DFT results

- diamond cubic Si (space group Fd-3m), interstitial C next to interstitial N, charge 0, spin 1/2, about Cs symmetry, nucleus: Si with 1 N at 1.74 Å, 1 C at 1.84 Å and 3 Si at 2.32 to 2.50 Å, 1.84 Å from the atom with the most spin, mean of 2 alike: DD-PBE0 on HSE06 geometries Voronoi atomic spin population ρ 0.017 electrons
- monoclinic HfO2 (space group P2_1/c), V_Hf defect, charge -1, spin 1/2, about C1 symmetry, nucleus: Hf with 7 O at 1.91 to 2.73 Å, 2.73 Å from the atom with the most spin: hybrid DFT (HSE06) (remark: the state is in doubt) Voronoi atomic spin population ρ -0.004 electrons, integrated d spin density inside the atomic PAW sphere -0.003 electrons
- zinc-blende GaAs (space group F-43m), vacancy of Ga, charge -2, spin 1/2, about C3v symmetry, nucleus: Ga with 4 As at 2.45 to 2.48 Å, 2.45 Å from the atom with the most spin, mean of 3 alike: hybrid DFT (HSE06) (remark: sensitive to the k-mesh) Voronoi atomic spin population ρ 0.017 electrons, spin-up minus spin-down s occupation in the atom's PAW sphere -0.002 electrons, PAW-sphere p spin population of the atom 0.004 electrons, integrated d spin density inside the atomic PAW sphere 0.008 electrons
- zircon-type HfSiO4, V_Hf defect, charge +1, spin 1/2, about C1 symmetry, nucleus: Si with 4 O at 1.60 to 1.70 Å, 1.7 Å from the atom with the most spin: hybrid DFT (HSE06) (remark: the state is in doubt) Voronoi atomic spin population ρ -0.005 electrons, spin-up minus spin-down s occupation in the atom's PAW sphere -0.004 electrons, PAW-sphere p spin population of the atom -0.009 electrons, integrated d spin density inside the atomic PAW sphere 0.002 electrons
- 3C-SiC (space group F-43m), O on C's site next to a vacancy of Si, 3C polytype, charge -1, spin 1/2, about Cs symmetry, nucleus: Si with 4 C at 1.88 to 1.89 Å, 4.63 Å from the atom with the most spin, mean of 2 alike: r²SCAN on HSE06 geometries Voronoi atomic spin population ρ 0.005 electrons
- beta-Si3N4 (space group P63/m), C on Si's site next to a vacancy of N, charge 0, spin 1/2, on the N site with 3 Si at a mean 1.73 Å, about Cs symmetry, nucleus: N with 1 C at 1.45 Å and 2 Si at 1.76 Å, 1.45 Å from the atom with the most spin: r²SCAN on HSE06 geometries Voronoi atomic spin population ρ 0.083 electrons
- alpha-quartz SiO2 (space group P3_221), nearest-neighbor B_Si–N_O pair, charge +1, spin 1/2, about C1 symmetry, nucleus: Si with 3 O at 1.59 to 1.60 Å and 1 N at 1.89 Å, 1.89 Å from the atom with the most spin: hybrid DFT (HSE06) Voronoi atomic spin population ρ 0.001 electrons, spin-up minus spin-down s occupation in the atom's PAW sphere -0.003 electrons, PAW-sphere p spin population of the atom -0.005 electrons, integrated d spin density inside the atomic PAW sphere 0.002 electrons
- sinoite (Si2N2O), nearest-neighbor C_N–V_O pair, charge 0, spin 1/2, about C1 symmetry, nucleus: Si with 1 O at 1.63 Å and 3 N at 1.71 to 1.73 Å, 4.43 Å from the atom with the most spin: r²SCAN on HSE06 geometries Voronoi atomic spin population ρ 0.003 electrons